| Compound | Symmetry | System | Method | Result |
|---|---|---|---|---|
| Cu2GePSb | No. 99 | on the lattice of Cu2GePAs | PBE | avg. NN distance rNN 2.527 Å; average Sb-site bond length (5 nearest neighbors) 2.655 Å |
| Sc2MnS4 | No. 227 | +1.6% uniaxial strain along [001], other dimensions held | PBE | avg. NN distance rNN 2.473 Å; shortest center-to-vertex distance in the Sc coordination polyhedron 2.596 Å; maximum first-shell Sc–neighbour separation r_max 2.608 Å |
| ZrHf3O8 | No. 10 | on the lattice of ZrTi3O8 | LDA | avg. NN distance rNN 2.003 Å; average Hf-site bond length (6 nearest neighbors) 2.003 Å |
| BiAs5Se2Te7 | - | ultrathin sheet, on the lattice of BiSb5Se2Te7 | r2SCAN | avg. NN distance rNN 2.671 Å; thickness excluding van der Waals radii 7.257 Å; average As-site bond length (6 nearest neighbors) 2.975 Å |
| Cd2Sn6SSe5Te2 | No. 6 | on the lattice of Sn6Ge2SSe5Te2 | r2SCAN | avg. NN distance rNN 2.718 Å; average Cd-site bond length (3 nearest neighbors) 2.644 Å |
| TiV2RuO6 | No. 146 | +1% biaxial strain in the (0001) plane, other dimensions held | PBEsol | avg. NN distance rNN 1.966 Å; shortest center-to-vertex distance in the Ti coordination polyhedron 1.935 Å; maximum first-shell Ti–neighbour separation r_max 2.074 Å |
| BST50 (BaSrTi2O6) | No. 38 | +3% biaxial strain in the (001) plane, other dimensions held | PBE | avg. NN distance rNN 2.096 Å; shortest center-to-vertex distance in the Ba coordination polyhedron 2.822 Å; maximum first-shell Ba–neighbour separation r_max 2.991 Å |
| Ge2Si | No. 74 | +2.25% shear strain between [001] and [100] | r2SCAN | avg. NN distance rNN 2.402 Å; shortest center-to-vertex distance in the Ge coordination polyhedron 2.410 Å; maximum first-shell Ge–neighbour separation r_max 2.457 Å |
| InGa5P6 | Cm | +3.6% shear strain between [100] and [001] | PBE | avg. NN distance rNN 2.394 Å; shortest center-to-vertex distance in the In coordination polyhedron 2.509 Å; maximum first-shell In–neighbour separation r_max 2.555 Å |
| CuIn4AuSn4 | No. 5 | +1.5% biaxial strain in the (001) plane, other dimensions held | PBEsol | avg. NN distance rNN 2.772 Å; shortest center-to-vertex distance in the Au coordination polyhedron 2.829 Å; maximum first-shell Au–neighbour separation r_max 2.923 Å |
| SrCd2As2 | No. 164 | on the lattice of BaCd2As2 | PBEsol | avg. NN distance rNN 2.848 Å; average Sr-site bond length (6 nearest neighbors) 3.250 Å |
| W3Pt | No. 221 | on the lattice of Fe3Pt | PBEsol | avg. NN distance rNN 2.597 Å; average W-site bond length (12 nearest neighbors) 2.597 Å |